First-principles data

[r2SCAN+rVV10] amorphous Si3N4 with 4.3 NH2 and 4.3 NH per nm², band of the antisymmetric N-H stretch of weakly hydrogen-bonded NH2 bonded to Si (one mode per cell) at the reacting site after the step N-H* + HfCl4 → N-HfCl3* + HCl, 1.2 nm² cell (remark: such values missed their lab check in r2SCAN+rVV10; one small patch, and a learned potential made the glass; the product may have lower forms; rough for a hydrogen-bonded group): anharmonic wavenumber (Morse estimate) = 3414 cm-1